According to r2SCAN+rVV10, In₂Se₃(10-10) [P6₁] grown on MgTi₂O₅(001) [Cmcm] has a work of separation of 0.74 J/m², a shortest distance across of 2.10 Å and an interface dipole of 1.85 eV. At the r2SCAN with HSE06's opening level, a-SiO₂/largely crystalline HfO₂ with a mixed BeO_x–TiO_x layer (50% Be, 50% Ti) (remark: a learned potential made the glass) shows a calculated slab gap of 4.303 eV.